DFT results

Calculations on MoO2Br2 adsorbed on a full inhibitor layer of bis(dimethylamino)dimethylsilane (bound by SiMe2(NMe2)2 → SiC6H17N2* + ½ H2; 2.0 per nm²), less one molecule per cell, on bare Mo(110) surface (1.54 nm² periodic slab model) with transition-state theory on r²SCAN+rVV10 (remark: not checked against measurements; with estimated vibrations) yield an Arrhenius activation energy of molecular desorption at 400 °C of 5.85 eV, a log10(ν_des / s⁻¹) for desorption of the intact molecule at 400 °C of 18.2, a base-10 logarithm of the rate constant for desorption of the intact molecule in s⁻¹ at 250 °C of -38.2, a base-10 logarithm of the rate constant for desorption of the intact molecule in s⁻¹ at 400 °C of -25.6 and a base-10 logarithm of the rate constant for desorption of the intact molecule in s⁻¹ at 550 °C of -17.6.

Calculations on HfCl4 adsorbed on a full inhibitor layer of butylphosphonic acid (bound by BuPO3H2 + OH* → PC4H10O3* + H2O; 3.4 per nm²), less one molecule per cell, on amorphous SiO2 with 4.1 OH per nm² (1.45 nm² cell) with transition-state theory on ωB97M-V//r²SCAN+rVV10 (remark: not checked against measurements; one patch of a glass that a learned potential made; the slab has a lower form; with estimated vibrations) yield an Arrhenius activation energy of molecular desorption at 250 °C of 2.63 eV, a base-10 logarithm of the rate constant for desorption of the intact molecule in s⁻¹ at 150 °C of -13.4, a base-10 logarithm of the rate constant for desorption of the intact molecule in s⁻¹ at 250 °C of -7.4 and a base-10 logarithm of the rate constant for desorption of the intact molecule in s⁻¹ at 350 °C of -3.3.

Calculations on MoO2Br2 adsorbed on bare Ru(0001) surface (1.01 nm² periodic slab model) with transition-state theory on r²SCAN+rVV10 (remark: the adsorbed molecule has a nearly broken bond) yield an Arrhenius activation energy of molecular desorption at 250 °C of 4.19 eV, a log10(ν_des / s⁻¹) for desorption of the intact molecule at 250 °C of 18.1, a base-10 logarithm of the rate constant for desorption of the intact molecule in s⁻¹ at 150 °C of -31.8, a base-10 logarithm of the rate constant for desorption of the intact molecule in s⁻¹ at 250 °C of -22.3, a base-10 logarithm of the rate constant for desorption of the intact molecule in s⁻¹ at 350 °C of -15.8 and a base-10 logarithm of the rate constant for desorption of the intact molecule in s⁻¹ at 450 °C of -11.2.

With transition-state theory on optB88-vdW//r²SCAN+rVV10, we obtain for MoCl5 adsorbed on a full inhibitor layer of aniline (bound by aniline + OH* → C6H6N* + H2O; 2.7 per nm²) on a-MoO₃ surface (4.1 OH nm⁻²) representing the native oxide of molybdenum (1.46 nm² periodic slab model) (remark: not checked against measurements; one patch of a glass that a learned potential made; with estimated vibrations) an Arrhenius activation energy of molecular desorption at 400 °C of 1.19 eV, a base-10 logarithm of the rate constant for desorption of the intact molecule in s⁻¹ at 250 °C of 5.9, a base-10 logarithm of the rate constant for desorption of the intact molecule in s⁻¹ at 400 °C of 8.5 and a base-10 logarithm of the rate constant for desorption of the intact molecule in s⁻¹ at 550 °C of 10.1.

Calculations on tricarbonyl(trimethylenemethane)ruthenium adsorbed on a full inhibitor layer of acetylacetone (enol) (bound by Hacac → C5H7O2* + ½ H2; 2.7 per nm²), less one molecule per cell, on bare W(110) surface (1.48 nm² periodic slab model) with transition-state theory on rev-vdW-DF2//r²SCAN+rVV10 (remark: not checked against measurements; with estimated vibrations) yield an Arrhenius activation energy of molecular desorption at 250 °C of 4.50 eV, a base-10 logarithm of the rate constant for desorption of the intact molecule in s⁻¹ at 150 °C of -33.4, a base-10 logarithm of the rate constant for desorption of the intact molecule in s⁻¹ at 250 °C of -23.1 and a base-10 logarithm of the rate constant for desorption of the intact molecule in s⁻¹ at 350 °C of -16.1.

With transition-state theory on HSE06-D3(BJ)//r²SCAN+rVV10, we obtain for MoCl5 adsorbed on H-terminated Si(100)-(2×1), one H per surface dimer atom (1.18 nm² periodic slab model) (remark: not checked against measurements) an Arrhenius activation energy of molecular desorption at 250 °C of 0.89 eV, a base-10 logarithm of the rate constant for desorption of the intact molecule in s⁻¹ at 150 °C of 5.8, a base-10 logarithm of the rate constant for desorption of the intact molecule in s⁻¹ at 250 °C of 7.9, a base-10 logarithm of the rate constant for desorption of the intact molecule in s⁻¹ at 350 °C of 9.3 and a base-10 logarithm of the rate constant for desorption of the intact molecule in s⁻¹ at 450 °C of 10.2.

Calculations on WF6 adsorbed on disordered RuO2 layer on Ru(0001), with 3.8 OH per nm² (a model of ruthenium's native oxide) (1.57 nm² cell) with transition-state theory on rev-vdW-DF2//r²SCAN+rVV10 (remark: not checked against measurements; includes a rearrangement of the surface; its electronic state is in doubt; one patch of a glass that a learned potential made) yield an Arrhenius activation energy of molecular desorption at 250 °C of 0.71 eV, a base-10 logarithm of the rate constant for desorption of the intact molecule in s⁻¹ at 150 °C of 9.0, a base-10 logarithm of the rate constant for desorption of the intact molecule in s⁻¹ at 250 °C of 10.6, a base-10 logarithm of the rate constant for desorption of the intact molecule in s⁻¹ at 350 °C of 11.7 and a base-10 logarithm of the rate constant for desorption of the intact molecule in s⁻¹ at 450 °C of 12.5.

Calculations on RuO4 adsorbed on a-Al₂O₃ slab with 7.2 surface OH per nm² (1.11 nm² periodic slab model) with transition-state theory on r²SCAN+rVV10 (remark: not checked against measurements; includes a surface proton's move; one patch of a glass that a learned potential made; the slab has a lower form) yield an Arrhenius activation energy of molecular desorption at 250 °C of 0.83 eV, a log10(ν_des / s⁻¹) for desorption of the intact molecule at 250 °C of 15.9, a base-10 logarithm of the rate constant for desorption of the intact molecule in s⁻¹ at 150 °C of 6.0, a base-10 logarithm of the rate constant for desorption of the intact molecule in s⁻¹ at 250 °C of 7.9, a base-10 logarithm of the rate constant for desorption of the intact molecule in s⁻¹ at 350 °C of 9.2 and a base-10 logarithm of the rate constant for desorption of the intact molecule in s⁻¹ at 450 °C of 10.1.

Calculations on butanethiol adsorbed on β-phase Si₃N₄ (0001) facet with areal densities [Si-H] = 6.0 nm⁻² and [NH] = 6.0 nm⁻² (1.50 nm² periodic slab model) with transition-state theory on rev-vdW-DF2//r²SCAN+rVV10 (remark: not checked against measurements) yield an Arrhenius activation energy of molecular desorption at 250 °C of 0.42 eV, a base-10 logarithm of the rate constant for desorption of the intact molecule in s⁻¹ at 150 °C of 11.7 and a base-10 logarithm of the rate constant for desorption of the intact molecule in s⁻¹ at 250 °C of 12.6.

With transition-state theory on optB88-vdW//r²SCAN+rVV10, we obtain for tricarbonyl(trimethylenemethane)ruthenium adsorbed on a full inhibitor layer of trimethoxy(propyl)silane (bound by Si(nPr)(OMe)3 + H* → SiC5H13O2* + CH4O; 1.6 per nm²) on amorphous Ta2O5 with 4.7 OH per nm² (1.27 nm² cell) (remark: not checked against measurements; one patch of a glass that a learned potential made; the slab has a lower form; with estimated vibrations) an Arrhenius activation energy of molecular desorption at 250 °C of 0.77 eV, a base-10 logarithm of the rate constant for desorption of the intact molecule in s⁻¹ at 150 °C of 8.3, a base-10 logarithm of the rate constant for desorption of the intact molecule in s⁻¹ at 250 °C of 10.1 and a base-10 logarithm of the rate constant for desorption of the intact molecule in s⁻¹ at 350 °C of 11.3.

Calculations on MoO2Cl2 adsorbed on a full inhibitor layer of acetylacetone (enol) (bound by Hacac + OH* → C5H7O2* + H2O; 3.0 per nm²) on hydroxylated ZrO₂(1̄11) in the monoclinic phase, with 4.5 bridging OH/nm² (1.33 nm² periodic slab model) with transition-state theory on ωB97M-V//r²SCAN+rVV10 (remark: not checked against measurements; with estimated vibrations) yield an Arrhenius activation energy of molecular desorption at 400 °C of 0.93 eV, a base-10 logarithm of the rate constant for desorption of the intact molecule in s⁻¹ at 250 °C of 9.6, a base-10 logarithm of the rate constant for desorption of the intact molecule in s⁻¹ at 400 °C of 11.6 and a base-10 logarithm of the rate constant for desorption of the intact molecule in s⁻¹ at 550 °C of 12.9.

With transition-state theory on rev-vdW-DF2//r²SCAN+rVV10, we obtain for MoO2Cl2 adsorbed on TiN(111), with a full layer of NH in the places of the next N (0.93 nm² cell) (remark: not checked against measurements; crowded by its periodic images; the adsorbed molecule is an ion) an Arrhenius activation energy of molecular desorption at 250 °C of 0.81 eV, a base-10 logarithm of the rate constant for desorption of the intact molecule in s⁻¹ at 150 °C of 6.4, a base-10 logarithm of the rate constant for desorption of the intact molecule in s⁻¹ at 250 °C of 8.3, a base-10 logarithm of the rate constant for desorption of the intact molecule in s⁻¹ at 350 °C of 9.5 and a base-10 logarithm of the rate constant for desorption of the intact molecule in s⁻¹ at 450 °C of 10.4.

Calculations on tetrakis(tert-butoxo)hafnium adsorbed on a full inhibitor layer of trimethoxy(propyl)silane (bound by Si(nPr)(OMe)3 + H* → SiC5H13O2* + CH4O; 2.5 per nm²), less one molecule per cell, on amorphous HfO2 with 6.7 OH per nm² (1.19 nm² cell) with transition-state theory on HSE06-D3(BJ)//r²SCAN+rVV10 (remark: not checked against measurements; crowded by its periodic images; one patch of a glass that a learned potential made; with estimated vibrations) yield an Arrhenius activation energy of molecular desorption at 250 °C of 1.10 eV, a base-10 logarithm of the rate constant for desorption of the intact molecule in s⁻¹ at 150 °C of 7.7, a base-10 logarithm of the rate constant for desorption of the intact molecule in s⁻¹ at 250 °C of 10.2 and a base-10 logarithm of the rate constant for desorption of the intact molecule in s⁻¹ at 350 °C of 11.9.

Calculations on tetrakis(dimethylamido)hafnium adsorbed on a full inhibitor layer of butylphosphonic acid (bound by BuPO3H2 → PC4H10O3* + H*; 3.8 per nm²) on bare C54-TiSi2(001) (1.57 nm² cell) with transition-state theory on optB88-vdW//r²SCAN+rVV10 (remark: not checked against measurements; the slab has a lower form; with estimated vibrations) yield an Arrhenius activation energy of molecular desorption at 250 °C of 1.03 eV, a base-10 logarithm of the rate constant for desorption of the intact molecule in s⁻¹ at 150 °C of 6.8, a base-10 logarithm of the rate constant for desorption of the intact molecule in s⁻¹ at 250 °C of 9.2 and a base-10 logarithm of the rate constant for desorption of the intact molecule in s⁻¹ at 350 °C of 10.8.

Calculations on (cyclopentadienyl)tris(dimethylamido)hafnium adsorbed on a full inhibitor layer of trichloro(propyl)silane (bound by Si(nPr)Cl3 → SiC3H7Cl2* + Cl*; 2.0 per nm²), less one molecule per cell, on bare Cu(111) (1.48 nm² cell) with transition-state theory on r²SCAN+rVV10 (remark: not checked against measurements; the inhibitors move aside, over an unknown barrier; with estimated vibrations) yield an Arrhenius activation energy of molecular desorption at 250 °C of 1.41 eV, a log10(ν_des / s⁻¹) for desorption of the intact molecule at 250 °C of 19.1, a base-10 logarithm of the rate constant for desorption of the intact molecule in s⁻¹ at 150 °C of 2.3, a base-10 logarithm of the rate constant for desorption of the intact molecule in s⁻¹ at 250 °C of 5.5 and a base-10 logarithm of the rate constant for desorption of the intact molecule in s⁻¹ at 350 °C of 7.7.

Calculations on pyridine adsorbed on amorphous TiO2 with 4.1 OH per nm² (1.46 nm² cell) with transition-state theory on HSE06-D3(BJ)//r²SCAN+rVV10 (remark: not checked against measurements; one patch of a glass that a learned potential made) yield an Arrhenius activation energy of molecular desorption at 250 °C of 1.30 eV, a base-10 logarithm of the rate constant for desorption of the intact molecule in s⁻¹ at 150 °C of 1.6, a base-10 logarithm of the rate constant for desorption of the intact molecule in s⁻¹ at 250 °C of 4.6, a base-10 logarithm of the rate constant for desorption of the intact molecule in s⁻¹ at 350 °C of 6.6 and a base-10 logarithm of the rate constant for desorption of the intact molecule in s⁻¹ at 450 °C of 8.0.